Computed values

Ba2ZrMnO6 [Fm-3m]; PET-OMat-S (machine-learned potential) (remark: not the ground state); atomic volume 13.6 Å³/atom